First-principles data

With r²SCAN molecular dynamics, we obtain for the recoil ejection of F from the surface of slab of Si0.5Ge0.5(100)-(2×1) with each dimer atom capped by a single H and HF subsequently added at an areal density of 0.8 nm⁻² (8.212 eV primary knock-on atom F, 0.76 Å deeper than the outermost atom, 1 F–Si bond to the slab, directed along the normal toward vacuum, 1.22 nm² cell, 0 K, one simulation) an E_kin,⊥ of the F atom at 6 fs of 7.34 eV, an E_kin,⊥ of the F atom at 12.54 fs of 5.69 eV, an E_kin,⊥ of the F atom at 18.66 fs of 4.34 eV, an E_kin,⊥ of the F atom at 27.06 fs of 2.96 eV, an E_kin,⊥ of the F atom at 37.56 fs of 1.88 eV and an E_kin,⊥ of the F atom at 49.56 fs of 1.32 eV.
With RPBE + a Boltzmann size-effect model, we obtain for B32 LiAl (orientation-averaged, single crystal, diffuse surface scattering (p = 0)) (remark: not checked against measurements; its bulk resistivity comes from a calculation that missed its lab check) an electrical resistivity as a 5 nm thin film at 295 K of 68.1 μΩ-cm, an electrical resistivity as a 10 nm thin film at 295 K of 52.4 μΩ-cm, an electrical resistivity as a 20 nm thin film at 295 K of 43.8 μΩ-cm and an electrical resistivity as a 50 nm thin film at 295 K of 38.5 μΩ-cm.
With HSE06-D3(BJ)//r²SCAN+rVV10, we obtain for tetrakis(dimethylamido)molybdenum adsorbed on Cu2O(100) with 5.6 bridging OH per nm² (a model of copper's native oxide) (1.43 nm² cell) (remark: not checked against measurements) a molecular adsorption energy (negative if bound) of -1.25 eV.
Calculations on Zn_i in HfZrO4 (P21, #4) (alloy with an ordered atomic arrangement) with r²SCAN with HSE06 band edges (remark: a lower state may be missing; a further charge may be stable) yield a highest stable charge state of 2 e and a lower end of the stable charge-state range of 0.00 e.
Calculations on the gas-phase dissociation IF6 → IF5 + F with CCSD(T)//ωB97X-D3(BJ) (remark: not checked against measurements) yield a 0 K bond dissociation energy of 0.86 eV.
Calculations on P migration by the interstitial mechanism in diamond-cubic Ge (Fd-3m) (path: the lowest for long-range travel, charge +1) with r²SCAN (remark: a rival form or path lies close; this method missed its lab check) yield a minimum eigenvalue of ΔP_ij = P_ij(saddle) − ⟨P_ij(ground state)⟩, averaged over orientations, P being the elastic dipole tensor (positive for expansion) of -9.4 eV, a middle principal value of the elastic dipole difference between the transition state and the orientational average of the ground state, positive for expansion of 0.1 eV and a maximum eigenvalue of the elastic dipole difference P_saddle − ⟨P_gs⟩, with ⟨ ⟩ the average over orientations (positive = expansive) of 5.6 eV.
Calculations on P on Se's site in zinc-blende ZnSe (F-43m) with DD-RSH-CAM yield a r_min(P–Zn), charge state q = +1 of 2.40 Å, an off-centre displacement of the P atom at charge +1 of 0.08 Å, a r_min(P–Zn), charge state q = 0 of 2.34 Å, an off-centre displacement of the P atom at charge 0 of 0.08 Å, a r_min(P–Zn), charge state q = -1 of 2.30 Å and an off-centre displacement of the P atom at charge -1 of 0.01 Å.
Calculations on RuO3(OH)(ads) → RuO3(ads) + OH(ads) on Ru(0001) with optB88-vdW//rev-vdW-DF2 (remark: this method puts whole depositions too far uphill) yield a reaction energy relative to isolated adsorbed species, without coadsorbate interactions of -0.38 eV.
Calculations on the gas-phase dissociative electron attachment e⁻ + Sn(O)Me → SnMe + O⁻ with B2GP-PLYP-D3(BJ)//ωB97X-D3(BJ) (remark: not checked against measurements) yield a thermodynamic energy threshold E_thr at 0 K of 2.11 eV.
Calculations on a free-standing (110) film of 4 cation layers cut from rutile (P42/mnm) TiO2 (2×1 cell, with 1 NH3 taken up on each face per 38 Å² cell) with one-shot HSE06 on r²SCAN+rVV10 orbitals and geometries (remark: not checked against measurements) yield a surface energy (mean of both faces, relative to the crystal and free NH3 at 0 K) of 0.09 J m-2 and an average adsorption energy E_ads per NH3 molecule, referenced to the clean slab (negative if favourable) of -0.885 eV.
Calculations on a Ga atom (bonded to 4 O; 3.86 Å from the defect) at an O vacancy holding one H (charge -1; as H on metal; the missing O was bonded to 2 In and 1 Ga; nearest metals In at 1.9 Å, Ga at 2.1 Å, In at 2.3 Å, Zn at 2.7 Å and Zn at 3.2 Å) in a-In–Ga–Zn–O with cation ratio In:Ga:Zn = 2:1:1 with r²SCAN (remark: such values missed their lab check; a learned potential made the glass; it may ionize in a larger cell; metals trap two of the electrons, and in HSE06 such forms are almost never as stable as charge +1) yield a quadrupole interaction constant C_Q of the ⁷¹Ga nucleus of 18.8 MHz and a η (EFG) of 0.70.
Calculations on bond scission in adsorbed TiBr3 yielding TiBr2* + Br* on the Si/Ti-terminated (131) plane of the C54 polymorph of TiSi2 (Miller indices for a < b < c) with rev-vdW-DF2 (remark: this method missed its lab check) yield an E_a from the adsorbed reactant of 0.49 eV.
With r²SCAN on HSE06 geometries, we obtain for a nearest-neighbor Sn_Si–V_O pair in α-quartz SiO2 (P3221, #154) (q = +1, S = 1/2, approximately C1 symmetry) (remark: this charge is never the stable one) a total net spin on oxygen atoms of 0.37 electrons, a total net spin on silicon atoms of 0.02 electrons and a total net spin on tin atoms of 0.61 electrons.
With r²SCAN+rVV10, we obtain for a B atom (bonded to 3 F, and to O of the surface) of intact adsorbed BF3 on Mo(110)-(2×1) with 0.5 ML of O in threefold hollow sites (adsorption density 0.89 nm⁻²) a shortest B-F bond distance of 1.34 Å, a maximum B–F bond length of 1.49 Å, an adsorbate–surface B–O bond length of 1.54 Å and a perpendicular height above the outermost heavy atom of the adsorbate-free substrate of 1.5 Å.
Calculations on an In atom (bonded to 5 O; 3.89 Å from the defect) at interstitial H (charge -1; as H on metal; nearest metals Ga at 1.6 Å, Ga at 2.1 Å, Ga at 3.1 Å, In at 3.2 Å and In at 3.2 Å) in a-In–Ga–Zn–O with cation ratio In:Ga:Zn = 3:1:1 with r²SCAN (remark: such values missed their lab check, which had only other elements; a learned potential made the glass; usually not the lowest form at this charge) yield a C_Q(¹¹⁵In) of 178 MHz and a η (EFG) of 0.57.
With r²SCAN-D4//ωB97X-D3(BJ), we obtain for the gas-phase ligand exchange Pt(CH2CHCH2)2 + AlCl3 → Pt(CH2CHCH2)Cl + Al(CH2CHCH2)Cl2 (remark: not checked against measurements) an enthalpy change at 298 K from the separated reactants to the singlet activated complex of step 1 of 2 of -39.4 kJ mol⁻¹.